Calculated properties

With DFT (r2SCAN), we obtain for Hf6Rh5Ru (space group Cmmm) a number of electrons in occupied 5d states per Hf atom of 2.8, a hafnium 5d band centre (filled states only, Fermi level at zero) of -3.32 eV, a number of electrons in occupied 4d states per Ru atom of 7.4, a ruthenium 4d band centre (filled states only, Fermi level at zero) of -3.02 eV, a number of electrons in occupied 4d states per Rh atom of 8.3 and a rhodium 4d band centre (filled states only, Fermi level at zero) of -3.47 eV. Calculations on C15H14CuIN6O2 (space group P-1) with r²SCAN+rVV10 yield a number of electrons in occupied 3d states per Cu atom of 9.8, a Cu 3d-band center vs. VBM (occupied states) of -0.91 eV, a number of electrons in occupied 2p states per C atom of 2.6, a C 2p-band center vs. VBM (occupied states) of -6.24 eV, a number of electrons in occupied 2p states per O atom of 3.8 and an O 2p-band center vs. VBM (occupied states) of -5.97 eV. Calculations on C6H4Cl2MnN2 (space group P21/c) with r²SCAN+rVV10 yield a number of electrons in occupied 3d states per Mn atom of 5.2, a Mn 3d-band center vs. VBM (occupied states) of -2.02 eV, a number of electrons in occupied 2p states per C atom of 2.6, a C 2p-band center vs. VBM (occupied states) of -5.68 eV, a number of electrons in occupied 2p states per N atom of 3.4 and a N 2p-band center vs. VBM (occupied states) of -4.19 eV. Calculations on Li4PuSc3Se8 (space group R-3m) with DFT (r2SCAN) yield a number of electrons in occupied 3d states per Sc atom of 1.6, a number of electrons in occupied 6d states per Pu atom of 2.2, a number of electrons in occupied 5f states per Pu atom of 5.3, a Pu 5f-band center vs. VBM (occupied states) of -0.72 eV, a number of electrons in occupied 4p states per Se atom of 4.8 and a Se 4p-band center vs. VBM (occupied states) of -2.94 eV. Calculations on Bi2FeHf2Pd (space group I-42d) with DFT (r2SCAN) yield a number of electrons in occupied 6s states per Bi atom of 1.6, a Bi 6s-band center vs. VBM (occupied states) of -11.75 eV, a number of electrons in occupied 6p states per Bi atom of 3.6 and a Bi 6p-band center vs. VBM (occupied states) of -3.58 eV. Calculations on K2Hg2CdTe4 (space group C2/m) with r²SCAN+rVV10 yield a number of electrons in occupied 3p states per K atom of 6.0, a K 3p-band center vs. VBM (occupied states) of -14.51 eV, a number of electrons in occupied 5d states per Hg atom of 10, a Hg 5d-band center vs. VBM (occupied states) of -7.15 eV, a number of electrons in occupied 4d states per Cd atom of 10 and a Cd 4d-band center vs. VBM (occupied states) of -8.82 eV. Calculations on CdHg2Rb2Se4 (space group C2/m) with r²SCAN+rVV10 yield a number of electrons in occupied 4p states per Se atom of 5.1 and a Se 4p-band center vs. VBM (occupied states) of -1.90 eV. With DFT (r2SCAN), we obtain for CrW (space group Imma) a number of electrons in occupied 5d states per W atom of 4.9, a tungsten 5d band centre (filled states only, Fermi level at zero) of -2.98 eV, a number of electrons in occupied 3d states per Cr atom of 5.1 and a chromium 3d band centre (filled states only, Fermi level at zero) of -2.28 eV. Calculations on C6H9ClN2O6P2 (space group P-1) with r²SCAN+rVV10 yield a number of electrons in occupied 2p states per O atom of 5.0, an O 2p-band center vs. VBM (occupied states) of -4.00 eV, a number of electrons in occupied 2p states per N atom of 3.4, a N 2p-band center vs. VBM (occupied states) of -6.42 eV, a number of electrons in occupied 3p states per Cl atom of 4.9 and a Cl 3p-band center vs. VBM (occupied states) of -4.04 eV. Calculations on Al3Ge4MgSr2 (space group P-4m2) with DFT (r2SCAN) yield a number of electrons in occupied 3p states per Al atom of 2.1, an aluminum 3p band centre (filled states only, Fermi level at zero) of -4.58 eV, a number of electrons in occupied 4s states per Ge atom of 1.4, a germanium 4s band centre (filled states only, Fermi level at zero) of -8.84 eV, a number of electrons in occupied 4p states per Ge atom of 3.4 and a germanium 4p band centre (filled states only, Fermi level at zero) of -3.22 eV. With DFT (r2SCAN), we obtain for AgAlY2 (space group Fm-3m) a number of electrons in occupied 4d states per Y atom of 2.1, an yttrium 4d band centre (filled states only, Fermi level at zero) of -1.96 eV, a number of electrons in occupied 4d states per Ag atom of 9.7, a silver 4d band centre (filled states only, Fermi level at zero) of -5.13 eV, a number of electrons in occupied 3p states per Al atom of 2.7 and an aluminum 3p band centre (filled states only, Fermi level at zero) of -1.68 eV. Calculations on Ca2Sb2Zn (space group Pnma) with r²SCAN+rVV10 yield a number of electrons in occupied 3d states per Zn atom of 10, a Zn 3d-band center vs. VBM (occupied states) of -7.65 eV, a number of electrons in occupied 5s states per Sb atom of 1.8, a Sb 5s-band center vs. VBM (occupied states) of -9.39 eV, a number of electrons in occupied 5p states per Sb atom of 4.8 and a Sb 5p-band center vs. VBM (occupied states) of -2.32 eV. With r²SCAN+rVV10, we obtain for BaSe3Ta (space group P21/c) a number of electrons in occupied 5p states per Ba atom of 6.0, a Ba 5p-band center vs. VBM (occupied states) of -13.48 eV, a number of electrons in occupied 5d states per Ta atom of 3.8, a number of electrons in occupied 4p states per Se atom of 4.8 and a Se 4p-band center vs. VBM (occupied states) of -3.01 eV. Calculations on AgBiPt (space group F-43m) with DFT (r2SCAN) yield a number of electrons in occupied 6p states per Bi atom of 3.2 and a bismuth 6p band centre (filled states only, Fermi level at zero) of -3.56 eV. With DFT (r2SCAN), we obtain for Ga2MgNi3 (space group P63/mmc) a number of electrons in occupied 3d states per Ni atom of 8.9, a nickel 3d band centre (filled states only, Fermi level at zero) of -1.87 eV, a number of electrons in occupied 4s states per Ga atom of 1.3, a gallium 4s band centre (filled states only, Fermi level at zero) of -7.02 eV, a number of electrons in occupied 4p states per Ga atom of 2.6 and a gallium 4p band centre (filled states only, Fermi level at zero) of -3.73 eV. With r²SCAN+rVV10, we obtain for Cs2PoBr6 (space group Fm-3m) a number of electrons in occupied 5p states per Cs atom of 6.0, a Cs 5p-band center vs. VBM (occupied states) of -6.58 eV, a number of electrons in occupied 6p states per Po atom of 2.7, a number of electrons in occupied 4p states per Br atom of 5.5 and a Br 4p-band center vs. VBM (occupied states) of -1.20 eV. With r²SCAN+U, we obtain for ClF4Pu2 (space group R-3m) a number of electrons in occupied 6d states per Pu atom of 0.8, a plutonium 6d band centre (filled states only, Fermi level at zero) of -7.90 eV, a number of electrons in occupied 5f states per Pu atom of 5.6, a plutonium 5f band centre (filled states only, Fermi level at zero) of -1.40 eV, a number of electrons in occupied 3p states per Cl atom of 5.4 and a chlorine 3p band centre (filled states only, Fermi level at zero) of -5.87 eV. Calculations on AlCu2 (space group I4/mmm) with DFT (r2SCAN) yield a number of electrons in occupied 3d states per Cu atom of 9.7, a copper 3d band centre (filled states only, Fermi level at zero) of -3.73 eV, a number of electrons in occupied 3p states per Al atom of 2.7 and an aluminum 3p band centre (filled states only, Fermi level at zero) of -4.35 eV. With DFT (r2SCAN), we obtain for Bi3IrO7 (space group P-1) a number of electrons in occupied 6s states per Bi atom of 1.7, a bismuth 6s band centre (filled states only, Fermi level at zero) of -9.05 eV, a number of electrons in occupied 6p states per Bi atom of 1.3, a bismuth 6p band centre (filled states only, Fermi level at zero) of -4.45 eV, a number of electrons in occupied 5d states per Ir atom of 6.4 and an iridium 5d band centre (filled states only, Fermi level at zero) of -4.02 eV. With DFT (r2SCAN), we obtain for O14S2Te2Yb2Zn (space group P-1) a number of electrons in occupied 5d states per Yb atom of 1.2, an Yb 5d-band center vs. VBM (occupied states) of -3.70 eV, a number of electrons in occupied 4f states per Yb atom of 13, an Yb 4f-band center vs. VBM (occupied states) of -1.35 eV, a number of electrons in occupied 3d states per Zn atom of 9.9 and a Zn 3d-band center vs. VBM (occupied states) of -3.87 eV. With DFT (r2SCAN), we obtain for FePd2Pt (space group P21/m) a number of electrons in occupied 3d states per Fe atom of 6.4, an iron 3d band centre (filled states only, Fermi level at zero) of -4.00 eV, a number of electrons in occupied 4d states per Pd atom of 9.3, a palladium 4d band centre (filled states only, Fermi level at zero) of -2.97 eV, a number of electrons in occupied 5d states per Pt atom of 9.0 and a platinum 5d band centre (filled states only, Fermi level at zero) of -3.42 eV. With r²SCAN+rVV10, we obtain for Sm(NH2SO3)3·H2O (space group P-1) a number of electrons in occupied 3p states per S atom of 1.3, a S 3p-band center vs. VBM (occupied states) of -6.43 eV, a number of electrons in occupied 2p states per O atom of 4.9 and an O 2p-band center vs. VBM (occupied states) of -2.92 eV. Calculations on La6SnBi (space group P4/mmm) with DFT (r2SCAN) yield a number of electrons in occupied 5d states per La atom of 2.3, a lanthanum 5d band centre (filled states only, Fermi level at zero) of -1.21 eV, a number of electrons in occupied 4f states per La atom of 0.1, a lanthanum 4f band centre (filled states only, Fermi level at zero) of -0.88 eV, a number of electrons in occupied 5s states per Sn atom of 1.3 and a tin 5s band centre (filled states only, Fermi level at zero) of -7.09 eV. With r²SCAN+rVV10, we obtain for C16H12N6O6 (space group P21/c) a number of electrons in occupied 2p states per N atom of 3.3 and a N 2p-band center vs. VBM (occupied states) of -4.57 eV. Calculations on CrLaO8P2 (space group P-3) with r²SCAN+U yield a number of electrons in occupied 3p states per P atom of 1.0, a P 3p-band center vs. VBM (occupied states) of -5.66 eV, a number of electrons in occupied 2p states per O atom of 5.0 and an O 2p-band center vs. VBM (occupied states) of -3.37 eV. Calculations on Mg2AuGa2 (space group C2/m) with DFT (r2SCAN) yield a number of electrons in occupied 5d states per Au atom of 9.6, a gold 5d band centre (filled states only, Fermi level at zero) of -5.57 eV, a number of electrons in occupied 4s states per Ga atom of 1.4, a gallium 4s band centre (filled states only, Fermi level at zero) of -6.45 eV, a number of electrons in occupied 4p states per Ga atom of 2.9 and a gallium 4p band centre (filled states only, Fermi level at zero) of -3.08 eV. With DFT (r2SCAN), we obtain for FeGe3Zr3 (space group C2/m) a number of electrons in occupied 4p states per Ge atom of 3.0 and a germanium 4p band centre (filled states only, Fermi level at zero) of -3.52 eV. With DFT (r2SCAN), we obtain for Au2La8Pd (space group C2/m) a number of electrons in occupied 5d states per La atom of 2.3, a lanthanum 5d band centre (filled states only, Fermi level at zero) of -1.29 eV, a number of electrons in occupied 4f states per La atom of 0.1, a lanthanum 4f band centre (filled states only, Fermi level at zero) of -1.23 eV, a number of electrons in occupied 4d states per Pd atom of 9.2 and a palladium 4d band centre (filled states only, Fermi level at zero) of -3.29 eV. With DFT (r2SCAN), we obtain for GeHf2Sb (space group P63/mmc) a number of electrons in occupied 5d states per Hf atom of 3.0, a hafnium 5d band centre (filled states only, Fermi level at zero) of -2.66 eV, a number of electrons in occupied 4s states per Ge atom of 1.3, a germanium 4s band centre (filled states only, Fermi level at zero) of -9.10 eV, a number of electrons in occupied 4p states per Ge atom of 3.2 and a germanium 4p band centre (filled states only, Fermi level at zero) of -2.87 eV. Calculations on Mg3AgAl3Ge2 (space group P-62m) with DFT (r2SCAN) yield a number of electrons in occupied 4d states per Ag atom of 9.7, a silver 4d band centre (filled states only, Fermi level at zero) of -6.52 eV, a number of electrons in occupied 3p states per Al atom of 2.6, an aluminum 3p band centre (filled states only, Fermi level at zero) of -4.16 eV, a number of electrons in occupied 4s states per Ge atom of 1.4 and a germanium 4s band centre (filled states only, Fermi level at zero) of -9.08 eV. With r²SCAN+rVV10, we obtain for Ba2BrSb (space group C2/c) a number of electrons in occupied 4p states per Br atom of 5.8 and a Br 4p-band center vs. VBM (occupied states) of -4.50 eV. With r²SCAN+rVV10, we obtain for VTcSe4 (space group Cm) a number of electrons in occupied 3d states per V atom of 3.9, a vanadium 3d band centre (filled states only, Fermi level at zero) of -2.32 eV, a number of electrons in occupied 4d states per Tc atom of 5.8, a technetium 4d band centre (filled states only, Fermi level at zero) of -2.99 eV, a number of electrons in occupied 4p states per Se atom of 4.3 and a selenium 4p band centre (filled states only, Fermi level at zero) of -3.43 eV.